First-principles data

We ran DFT-PBEsol on the band of the O-H stretch of weakly hydrogen-bonded OH bonded to Si and Zr (one mode per cell) at the reacting site after the step Zr-O-H* + HfCl4 → Zr-O-HfCl3* + HCl (earlier: ZrCl4 binds at O-H and loses Cl as HCl, then H2O replaces the grafted group's Cl with OH, releasing HCl (three times)) on α-cristobalite SiO₂(101) surface with 4.9 single silanol groups per nm² (cell covering 1.6 square nanometres) (remark: not checked against measurements; the product may have lower forms; rough, from few k-points) and found that its infrared intensity (per cell, summed over both in-plane directions) is 370 km/mol.